Computed values

Calculations on lead metastannate (PbSnO₃) (R-3, no. 148) (temperature: 900, carriers: electrons, doping: 19) with r2SCAN yield a ratio of the best axis's peak power factor with electrons at 900 K by AMSET to the worst axis's at that doping of 1.1, a peak figure of merit with electrons at 900 K for an assumed lattice of 0.50, an electrons' deformation potential of 2.1 eV and an electronic permittivity, as AMSET was given it of 4.5. With r2SCAN, we obtain for SnMgP₂ (I-42d, no. 122) (temperature: 900, carriers: electrons, doping: 19) a ratio of the best axis's peak power factor with electrons at 900 K by AMSET to the worst axis's at that doping of 1.7, a peak figure of merit with electrons at 900 K for an assumed lattice of 1.28, an electrons' deformation potential of 4.1 eV, an electronic permittivity, as AMSET was given it of 8.1, a static permittivity, as AMSET was given it of 10.6 and a polar phonon's effective energy of 44 meV. Calculations on BiCa₂F (P2₁/c, no. 14) (temperature: 900, carriers: electrons, doping: 19) with r2SCAN yield a ratio of the best axis's peak power factor with electrons at 900 K by AMSET to the worst axis's at that doping of 1.9, a peak figure of merit with electrons at 900 K for an assumed lattice of 0.46, an electrons' deformation potential of 2.2 eV, an electronic permittivity, as AMSET was given it of 7.7 and a static permittivity, as AMSET was given it of 20.1.